RPBE on rescaled r²SCAN geometries predicts that one additional N atom incorporated in an amorphous Al60Ti40 matrix (in one cell, at the most stable site, with nearby atoms Al 1.99, Ti 2.03, Ti 2.03, Al 2.05, Ti 2.21, Ti 2.26 Å away, without zero-point energy) (remark: not checked against measurements; a learned potential made the glass) has a lowest site solution energy per atom referenced to gaseous N2 of -2.25 eV.
RPBE on rescaled r²SCAN geometries predicts that one additional Ar atom incorporated in an amorphous WN matrix (in one cell, at the most stable site, with nearby atoms W 2.54, N 2.64, N 2.68, N 2.69, W 3.02, W 3.19 Å away, without zero-point energy) (remark: not checked against measurements; a most stable site has a host atom moved to another place, and a lower one may have been missed; a learned potential made the glass) has a solution energy at the most stable site per atom, from Ar gas of 3.01 eV.
RPBE on rescaled r²SCAN geometries predicts that an extra S atom in amorphous W2N (mean over cells, without zero-point energy) (remark: not checked against measurements; a site's energy may be too low, if the glass itself settled; a cell of the glass isn't fully settled; a most stable site has a host atom moved to another place, and a lower one may have been missed; the glass itself settled at a site, which makes this unsure; a learned potential made the glass) has an incorporation energy per atom at the most stable site (triplet S2 gas reference) of -1.29 eV.
PBEsol on rescaled r²SCAN geometries predicts that one additional Ar atom incorporated in an amorphous TiN matrix (mean over cells, without zero-point energy) (remark: not checked against measurements; the glass itself settled at a site, which makes this unsure; a most stable site has a host atom moved to another place, and a lower one may have been missed; a site's energy may be too low, if the glass itself settled; a learned potential made the glass) has a solution energy at the most stable site per atom, from Ar gas of 2.24 eV.